First-principles data

[HSE06 + transition-state theory with a kT/h prefactor] C dangling bond back-bonded to three Si atoms near the Al2O3/4H-SiC(0001) interface, 0.9 Å into the 4H-SiC from interface 2, the C face, (000-1), of 4H-SiC against Al2O3, total charge 0, reaction: C• + H2 → C-H + H (remark: one path at one site in one model; the released atom ends up bonded, not free; the products have a lower arrangement; this method missed its lab check): log10(k_rev/s⁻¹) with zero-point energy correction at 125 °C = 9.5, log10(k_rev/s⁻¹) with zero-point energy correction at 400 °C = 11.1
[HSE06 + transition-state theory with a kT/h prefactor] unsaturated bond on a Ga atom bonded to three N atoms, close to the interface of Al2O3 on Al0.25Ga0.75N(0001), 0.9 Å into the Al0.25Ga0.75N from interface 1, the Ga face, (0001), of Al0.25Ga0.75N against Al2O3, total charge 0, reaction: Ga-H + HF → Ga-F + H2 (remark: one path at one site in one model; an end point may not be fully relaxed; the products have a lower arrangement; not checked against measurements): log10(k_rev/s⁻¹) with zero-point energy correction at 125 °C = 2.1, log10(k_rev/s⁻¹) with zero-point energy correction at 400 °C = 6.8
[r2SCAN + transition-state theory with a kT/h prefactor] a-HfO2/a-InGaZnO4 interface with a nearby oxygen vacancy, 2.0 Å into the amorphous InGaZnO4 from interface 2, total charge +2, reaction: H in the O vacancy + H on a nearby anion → the vacancy + H2 (remark: one path at one site in one model; an end point may not be fully relaxed; a higher saddle may be missing; not checked against measurements): log10(k_rev/s⁻¹) with zero-point energy correction at 125 °C = 2.2, log10(k_rev/s⁻¹) with zero-point energy correction at 400 °C = 6.8
[r2SCAN + transition-state theory with a kT/h prefactor] Si dangling bond with three Si back-bonds near the SiO2/Si0.75Ge0.25(001) interface, the Si0.75Ge0.25 strained to Si, 0.8 Å into the Si0.75Ge0.25 from interface 2, total charge 0, reaction: Si• + H2 → Si-H + H (remark: one path at one site in one model; the released atom ends up bonded, not free; an end point may not be fully relaxed; the path dips below its end; the same calculation in HSE06 missed its lab check): log10(k_rev/s⁻¹) with zero-point energy correction at 125 °C = 3.5, log10(k_rev/s⁻¹) with zero-point energy correction at 400 °C = 7.5
[HSE06 + transition-state theory with a kT/h prefactor] near-interface Ge dangling bond with two Si and one Ge back-bonds at SiO2 on strain-relaxed Si0.5Ge0.5(001), 0.9 Å into the Si0.5Ge0.5 from interface 1, total charge +1, reaction: Ge-H + H on an anion → bare Ge + H2 (remark: one path at one site in one model; this method missed its lab check): log10(k_rev/s⁻¹) with zero-point energy correction at 125 °C = 6.4, log10(k_rev/s⁻¹) with zero-point energy correction at 400 °C = 9.3
[r2SCAN + transition-state theory with a kT/h prefactor] SiO2 on Si(001), Si dangling bond (backed by three Si, a centre of the Pb family) near the interface, 0.9 Å into the Si from interface 1, total charge +1, reaction: Si-H + H on an anion → bare Si + H2 (remark: one path at one site in one model; the H2 is bound to the site; may include a change elsewhere in the stack; the same calculation in HSE06 missed its lab check): log10(k_rev/s⁻¹) with zero-point energy correction at 125 °C = 8.1, log10(k_rev/s⁻¹) with zero-point energy correction at 400 °C = 10.3
[r2SCAN + transition-state theory with a kT/h prefactor] a Ge dangling bond (backed by two Si and one Ge) near the interface of SiO2 on relaxed Si0.25Ge0.75(001), 0.9 Å into the Si0.25Ge0.75 from interface 1, total charge +1, reaction: Ge-H + H on an anion → bare Ge + H2 (remark: one path at one site in one model; the same calculation in HSE06 missed its lab check): log10(k_rev/s⁻¹) with zero-point energy correction at 125 °C = 6.2, log10(k_rev/s⁻¹) with zero-point energy correction at 400 °C = 9.2
[r2SCAN + transition-state theory with a kT/h prefactor] O vacancy near the amorphous SiO2/amorphous InGaZnO4 interface (model 2), 1.8 Å into the amorphous SiO2 from interface 1, total charge +1, reaction: among the atoms of Si-H-Si, a step that breaks In-O, In-O, Zn-O, O-Si and Si-H and forms In-O, In-O, Si-Si and O-H (remark: one path at one site in one model; a more direct path may be much lower; more than one step, with one saddle converged; the products have a lower arrangement; not checked against measurements): log10(k_rev/s⁻¹) with zero-point energy correction at 125 °C = -6.9, log10(k_rev/s⁻¹) with zero-point energy correction at 400 °C = 1.4
[HISS + transition-state theory with a kT/h prefactor] Si DB backed by three Si atoms near the Si(001)/Al2O3 interface, 0.9 Å into the Si from interface 1, the upper (001) face of Si against Al2O3, total charge 0, reaction: Si-H → bare Si + H in a nearby bond (remark: one path at one site in one model; the atom ends bonded to another, not bare; the products have a lower arrangement; the same calculation in HSE06 missed its lab check): log10(k_rev/s⁻¹) with zero-point energy correction at 125 °C = 5.7, log10(k_rev/s⁻¹) with zero-point energy correction at 400 °C = 8.9
[RPBE + transition-state theory with a kT/h prefactor] In DB (neighbors: 2 P, 1 O) near the Al2O3/InP(001) interface (In-terminated InP), 0.4 Å into the InP from interface 2, the lower cation-terminated (001) face of InP against Al2O3, total charge 0, reaction: In• + H2O → In-OH + H (remark: one path at one site in one model; the released atom ends up bonded, not free; the products have a lower arrangement; not checked against measurements): log10(k_rev/s⁻¹) with zero-point energy correction at 125 °C = 9.2, log10(k_rev/s⁻¹) with zero-point energy correction at 400 °C = 10.9
[HSE06 + transition-state theory with a kT/h prefactor] an O vacancy near the interface of HfO2/SiO2 on Si(001), 0.7 Å into the amorphous SiO2 from interface 1, the upper (001) face of Si against SiO2, total charge 0, reaction: Si-Si + HF → Si-F + H-Si (remark: one path at one site in one model; an end point may not be fully relaxed; not checked against measurements): log10(k_rev/s⁻¹) with zero-point energy correction at 125 °C = -21.5, log10(k_rev/s⁻¹) with zero-point energy correction at 400 °C = -7.2
[HSE06 + transition-state theory with a kT/h prefactor] an O vacancy near the interface of amorphous Al2O3 on bixbyite In2O3(001), 2.4 Å into the bixbyite In2O3 from interface 1, total charge 0, reaction: the O vacancy + H2 → 2 H on its cations (remark: one path at one site in one model; the products have a lower arrangement; not checked against measurements): log10(k_rev/s⁻¹) with zero-point energy correction at 125 °C = -3.1, log10(k_rev/s⁻¹) with zero-point energy correction at 400 °C = 3.7